Crystal  System  Theory  Remark  Result
surface reaction CCHCHCHCC_ads → CCCHCHCC_ads + H_ads on single-crystal Rh(100)  -  rev-vdW-DF2  -  C-H bond length in the transition state (breaking bond) 1.55 angstrom; abs(ν_imag) at the TS, rigid slab 800 1/cm; Bader charge on the adsorbate in the transition state (net) -0.94 e; ΔZPE‡ (forward) -0.16 eV
step in which adsorbed CHCHCHC and adsorbed O react to give adsorbed CCHCHC and adsorbed OH on Ir(100)  -  rev-vdW-DF2  -  C-H bond length in the transition state (breaking bond) 1.38 angstrom; forming H-O bond distance at the TS 1.19 angstrom; abs(ν_imag) at the TS, rigid slab 1236 1/cm; Bader charge on the adsorbate in the transition state (net) -1.09 e; ΔZPE‡ (forward) -0.11 eV
cyclo[CH2CH2CH2CH2CH]* → cyclo[CH2CH2CH2CHCH]* + H* on the Al-terminated (100) surface of NiAl  -  rev-vdW-DF2  -  C-H bond length in the transition state (breaking bond) 1.97 angstrom; abs(ν_imag) at the TS, rigid slab 332 1/cm; Bader charge on the adsorbate in the transition state (net) -0.89 e; ΔZPE‡ (forward) -0.14 eV
the reaction Ni(dmap)2* → Ni(CH3N(CH3)CHCH(CH3)O)(dmap)* + H* on Ni/Si-terminated NiSi(111) precovered with 2.6 H per nm²  1.54 nm² cell, dmap: 1-dimethylamino-2-propoxide  rev-vdW-DF2  further bonds break past the saddle  C-H bond length in the transition state (breaking bond) 2.07 angstrom; abs(ν_imag) at the TS, rigid slab 642 1/cm; Bader charge on the adsorbate in the transition state (net) -2.07 e; ΔZPE‡ (forward) -0.24 eV
CH3NH* → CH2NH* + H* on Al/Cu-terminated θ-CuAl2(101)  -  rev-vdW-DF2  -  C-H bond length in the transition state (breaking bond) 1.75 angstrom; abs(ν_imag) at the TS, rigid slab 671 1/cm; Bader charge on the adsorbate in the transition state (net) -0.79 e; ΔZPE‡ (forward) -0.19 eV
the reaction CH3C(O)CHCHCHCH* → CH2C(O)CHCHCHCH* + H* on Pt(111)  -  rev-vdW-DF2  -  C-H bond length in the transition state (breaking bond) 1.50 angstrom; abs(ν_imag) at the TS, rigid slab 829 1/cm; Bader charge on the adsorbate in the transition state (net) 0.09 e; ΔZPE‡ (forward) -0.14 eV
the reaction Zr(C2H5)F3* → Zr(C2H4)F3* + H* on Al-terminated D023-ZrAl3(110)  -  rev-vdW-DF2  the barrier may be too low, as DFT didn't follow the whole path  C-H bond length in the transition state (breaking bond) 1.60 angstrom; abs(ν_imag) at the TS, rigid slab 571 1/cm; ΔZPE‡ (forward) -0.12 eV
reaction Mo(C6H6)2* → Mo(cyclo[CCHCHCHCHCH])(C6H6)* + H* on Si-terminated tetragonal MoSi2(112) precovered with 3.6 N(CH3)2 per nm²  1.65 nm² cell  rev-vdW-DF2  the surface itself rearranges  C-H bond length in the transition state (breaking bond) 1.30 angstrom; abs(ν_imag) at the TS, rigid slab 582 1/cm; Bader charge on the adsorbate in the transition state (net) -0.48 e; ΔZPE‡ (forward) -0.18 eV
reaction Ru(PhEt)(chd)* → Ru(cyclo[CH2CHCHCHCHCH])(PhEt)* + H* on Ru(10-15) precovered with 5.9 O per nm²  1.69 nm² cell, PhEt: ethylbenzene, chd: 1,3-cyclohexadiene  rev-vdW-DF2  the layer rearranges into a higher form than its reference, and a lower one may exist; the search may have missed a lower arrangement of the layer  C-H bond length in the transition state (breaking bond) 1.51 angstrom; abs(ν_imag) at the TS, rigid slab 693 1/cm; Bader charge on the adsorbate in the transition state (net) -0.23 e; ΔZPE‡ (forward) -0.12 eV
Rh(CH2CHCH2)(CO)2* ⟶ Rh(CH2CHCH)(CO)2* + H* on a 20.2 nm⁻² Rh-precovered, Si-terminated RhSi(011) surface (MnP type, b < a < c)  1.58 nm² cell  rev-vdW-DF2  the barrier may be too high, as the path starts above the reactants' lowest state  C-H bond length in the transition state (breaking bond) 1.62 angstrom; abs(ν_imag) at the TS, rigid slab 726 1/cm; Bader charge on the adsorbate in the transition state (net) -0.65 e; ΔZPE‡ (forward) -0.21 eV
CH3OH* → CH2OH* + H* on Mo(110) already carrying 7.1 × 10¹⁴ CO/cm²  1.12 nm² cell  rev-vdW-DF2  -  C-H bond length in the transition state (breaking bond) 1.57 angstrom; abs(ν_imag) at the TS, rigid slab 905 1/cm; Bader charge on the adsorbate in the transition state (net) -0.23 e; ΔZPE‡ (forward) -0.16 eV
reaction Ni(CH2CHCH2)(Cp)* → Ni(cyclo[CCHCHCHCH])(CH2CHCH2)* + H* on Ni-terminated δ-Ni2Si(100) (axes b < a < c) precovered with 1.9 CH2CHCH2 per nm²  1.05 nm² cell  rev-vdW-DF2  the barrier may be too high, as the path starts above the reactants' lowest state  C-H bond length in the transition state (breaking bond) 1.63 angstrom; abs(ν_imag) at the TS, rigid slab 811 1/cm; Bader charge on the adsorbate in the transition state (net) -0.97 e; ΔZPE‡ (forward) -0.19 eV